| Compound | Symmetry | Case | Method | Remark | Result |
|---|---|---|---|---|---|
| MoSi2 | I4/mmm | Mn migration by the interstitial mechanism | r²SCAN | not checked against measurements; may not be converged with the cell's size; a lower path may be missing | dissolution energy of Mn at the rate-limiting saddle point (reference: bulk manganese) 6.69 eV |
| hexagonal zirconium diboride | P6/mmm, No. 191 | Mn hopping between interstitial positions | PBEsol on r2SCAN geometries | not checked against measurements; may not be converged with the cell's size | dissolution energy of Mn at the rate-limiting saddle point (reference: bulk manganese) 9.08 eV |
| hexagonal tantalum nitride | P6̄2m, No. 189 | Ru hopping between interstitial positions | r²SCAN | not checked against measurements; may not be converged with the cell's size | dissolution energy of Ru at the rate-limiting saddle point (reference: bulk ruthenium) 10.32 eV |